Simulation summary

We ran DFT-r2SCAN on interstitial Ti in HfSiO4 (I41/amd) and found that its nearest-neighbour Ti–O distance, charge state +4 is 1.75 Å, its nearest-neighbour Ti–O distance, charge state +3 is 1.97 Å, its nearest-neighbour Ti–O distance, charge state +2 is 2.04 Å, its nearest-neighbour Ti–O distance, charge state -1 is 1.93 Å and its nearest-neighbour Ti–O distance, charge state -2 is 2.02 Å. We ran DFT-HSE06 on interstitial Ti in cubic Sc2O3 (Ia-3) and found that its nearest-neighbour Ti–O distance, charge state +4 is 1.91 Å, its nearest-neighbour Ti–O distance, charge state +3 is 1.99 Å, its nearest-neighbour Ti–O distance, charge state +2 is 2.10 Å, its nearest-neighbour Ti–O distance, charge state +1 is 2.15 Å, its nearest-neighbour Ti–O distance, charge state 0 is 2.15 Å and its nearest-neighbour Ti–O distance, charge state -1 is 2.18 Å.